First-principles data

Compound; Symmetry; Functional; Result
HfRh2P2; No. 164; r2SCAN; "interband ε2 (3 eV) 14; interband ε2 (5 eV) 11"
La2Y3Pt2; C2/m; r2SCAN; "elastic constant (C11) 79.8 GPa; elastic constant (C12) 35.5 GPa; elastic constant (C13) 32.9 GPa; elastic constant (C22) 89.4 GPa; elastic constant (C23) 31.9 GPa; elastic constant (C33) 74.6 GPa"
ZrTaAs; Pnma; r2SCAN; "mean Bader charge (Zr) 1.31 e; mean Bader charge (Ta) 0.33 e; mean Bader charge (As) -1.64 e"
Rb2Pd4U6S17; No. 128; r2SCAN; "electron mass (in the ab plane) 3.1 m_e; electron mass (along c) 4.6 m_e"
RbAgRuBr6; No. 5; r²SCAN+rVV10; net moment 0.00 μB/atom
BaSrCa2Rh; No. 123; r2SCAN; "mean Bader charge (Ba) 0.57 e; mean Bader charge (Sr) 1.00 e; mean Bader charge (Ca) 1.02 e; mean Bader charge (Rh) -3.47 e"
Ba2Au7Ga12; No. 147; r2SCAN; "nearest neighbours (Au–Ga) 2.60 Å; nearest neighbours (Ba–Ga) 3.39 Å"
LiCeF4; No. 88; HSE06; sizes of the largest moments within atomic spheres (Ce) 0.94 μB